First-principles data

[harmonic transition-state theory on RPBE//rev-vdW-DF2] step H2O* → OH* + H* on p-cymene-precovered Ru(10-15) (0.6 p-cymene/nm²), 1.69 nm² cell, cymene: p-cymene (remark: the search may have missed a lower arrangement of the layer): log10 of the forward rate constant in s⁻¹ at 200 °C = 3.6, log10 of the forward rate constant in s⁻¹ at 300 °C = 5.2, log10 of the forward rate constant in s⁻¹ at 400 °C = 6.3, log10 kb (s⁻¹ per site, unit coverages) at 300 °C = -1.6
[harmonic transition-state theory on r²SCAN+rVV10//rev-vdW-DF2] decomposition of surface-bound HCHO to surface-bound CH2 and O on Mo(110) with 3.6 coadsorbed PF3 per nm², 1.12 nm² cell (remark: the same calculation in rev-vdW-DF2 missed its lab check on clean surfaces' barriers): log10 of the forward rate constant in s⁻¹ at 200 °C = 7.9, log10 of the forward rate constant in s⁻¹ at 300 °C = 8.9, log10 of the forward rate constant in s⁻¹ at 400 °C = 9.6, log10 kb (s⁻¹ per site, unit coverages) at 300 °C = -6.0